Computed values

At the optB88-vdW//r2SCAN+rVV10 level, the reaction O-H* + Hf(NMe2)4 → O-Hf(NMe2)3* + HNMe2 (Hf(NMe2)4 = tetrakis(dimethylamido)hafnium) on hydroxyl-covered wurtzite ZnO(0001) (bridging OH coverage 5.6 nm⁻²) (supercell area of 1.08 nm²) (remark: r2SCAN+rVV10 missed its lab check on barriers; crowded by its periodic images; includes a rearrangement of the surface; the polar slab has an unscreened field) shows a reaction barrier from the adsorbed state of 0.39 eV. At the ωB97X-D3(BJ) level, gaseous Bi(vinyl)2⁻ (singlet, anion of: divinylbismuth) shows a zero-point vibrational energy (ZPVE) of 2.210 eV. According to DD-RSH-CAM, Cr_{i} in rhombohedral aluminum trifluoride (remark: a lower state may be missing; a further charge may be stable; this method missed its lab check) has a lowest stable charge state of -3 e. At the r2SCAN level, the extrinsic SF on (111) in cubic Ru (ruthenium metal) (Fm-3m) (remark: rough) shows a dilatation normal to the fault plane of -0.08 angstrom. At the PBEsol level, polar orthorhombic Hf0.5Zr0.5O2 whose cation sites are 12.5% Al and 6.25% Ti, with 3.12% of the O sites vacant to compensate (zero external stress, single Hf13Zr13Al4Ti2O62 SQS cell, lowest-lying free (unconstrained) switching path found, 32-f.u. cell) (remark: not checked against measurements; a more distorted form of the stress-free polar phase is lower) shows a ferroelectric switching energy barrier of 10.3 meV per formula unit. At the ωB97M-V//ωB97X-D3(BJ) level, cleavage of the TaCl3–F bond in gas-phase TaFCl3 (remark: not checked against measurements; a ground state's spin is unsure; spin-contaminated) shows a bond cleavage energy at 0 K of 5.80 eV. According to r2SCAN+rVV10, bulk polar (Pca21) Hf0.5Zr0.5O2 (ordered alloy, at -1% biaxial strain in its (001) plane) (remark: not checked against measurements) has a spontaneous polarization normal to (001) (counted from cubic fluorite) of 57.8 μC/cm². At the r2SCAN molecular dynamics level, one impact of a neutral 6.8 eV Xe atom on bare Pt(111) (incident at 30° from the normal, on a line that passes 0.53 Å from Pt at the top and 0.58 Å from Pt 2.3 Å below the top, slab at 0 K, depths below the host's highest atom, negative above it) (remark: one trajectory, not a mean) shows a potential energy gained by the system at time 130.2 fs of 2.44 eV, a potential energy gained by the system at time 172.2 fs of 2.47 eV, a potential energy gained by the system at time 208.2 fs of 3.06 eV, a potential energy gained by the system at time 244.2 fs of 3.12 eV, a potential energy gained by the system at time 280.2 fs of 2.69 eV and a potential energy gained by the system at time 322.2 fs of 2.12 eV.